Computed values

1. tetragonal FeCoPd6 (space group P4/mmm), nickel dopant on a cobalt site, substituted fraction x = 1/4: PBEsol DOS within ~0.4 eV of E_F 1.232 states/eV per atom, electron spin polarization in an energy window around E_F -49.29 %, net spin magnetization integrated over the cell 27.4 μ_B, largest local spin magnetic moment μ_spin 3.209 μ_B
2. tetragonal Zr2Pd9Ga (space group P4/mmm), hafnium dopant on a zirconium site, substituted fraction x = 1/4: PBEsol DOS within ~0.4 eV of E_F 0.389 states/eV per atom
3. tetragonal TaIrCoAl (space group P4mm): r²SCAN+rVV10 DOS within ~0.4 eV of E_F 0.576 states/eV per atom
4. monoclinic WSnS4 (space group C2/m): r²SCAN+D3(BJ) DOS within ~0.4 eV of E_F 0.309 states/eV per atom
5. tetragonal Hf4CN3 (space group P4/mmm), neutral nitrogen-on-carbon antisite, calculated in a cell of 32 atoms: r²SCAN+rVV10 DOS within ~0.4 eV of E_F 0.258 states/eV per atom
6. tetragonal Au5Cu3 (space group P4/mmm), silver dopant on a copper site (site 1 of 2), 16.7% Ag doping: optB88-vdW DOS within ~0.4 eV of E_F 0.289 states/eV per atom
7. Hf3Zr3AuSb2 (space group P31m), Pb substituting for Sb, 1 in 6: MS0 DOS within ~0.4 eV of E_F 0.658 states/eV per atom
8. 1T-TaS2, lead dopant on a tantalum site, 11.1% Pb doping: HSE06+D3(BJ) (remark: doubtful: the cells may differ in a second way, such as a distortion that only some of them made, so their differences needn't come from the stated change) DOS within ~0.4 eV of E_F 0.279 states/eV per atom
9. tetragonal TiTa4Mo5 (space group P4/mmm), hafnium dopant on a titanium site, substituted fraction x = 1/4: r²SCAN+SOC DOS within ~0.4 eV of E_F 0.929 states/eV per atom
10. monoclinic Sn5Ge2Si5 (space group Pm), bismuth dopant on a tin site (next to 1 Ge and 3 Sn), substituted fraction x = 1/10: optB88-vdW DOS within ~0.4 eV of E_F 0.182 states/eV per atom
11. orthorhombic ordered Ba0.5Ca0.5Au5 (space group Pmmm), neutral gold interstitial, calculated in a cell of 24 atoms: r²SCAN+SOC DOS within ~0.4 eV of E_F 0.332 states/eV per atom
12. Nb2V3Rh (space group P63/mmc), Mo substituting for V, 16.7% Mo: WC DOS within ~0.4 eV of E_F 1.091 states/eV per atom
13. orthorhombic HfCoSi (space group Pnma), bismuth dopant on a cobalt site, substituted fraction x = 1/8: r²SCAN+rVV10 DOS within ~0.4 eV of E_F 0.546 states/eV per atom
14. cubic La4Ge3 (space group I-43d): PBEsol (remark: doubtful) DOS within ~0.4 eV of E_F 0.598 states/eV per atom
15. tetragonal Ca2HfPt4Ga3 (space group P-4m2), neutral carbon interstitial, calculated in a cell of 30 atoms: r²SCAN+SOC DOS within ~0.4 eV of E_F 0.372 states/eV per atom
16. orthorhombic La2Pd4AgSb3 (space group C222), bismuth dopant on an antimony site (5-fold site), substituted fraction x = 1/9: PBEsol DOS within ~0.4 eV of E_F 0.434 states/eV per atom